DFT results

## high-pressure uranium trioxide, +1.8% shear strain between [100] and [010]
DFT-r2SCAN results
remark: without LO-TO splitting
maximum zone-center phonon frequency (no LO-TO splitting): 797 1/cm

## As3Ga2In4P3 (P-4m2, tetragonal)
PET-MAD-S 1.6 (machine-learned potential) results
remark: without LO-TO splitting
maximum zone-center phonon frequency (no LO-TO splitting): 337 1/cm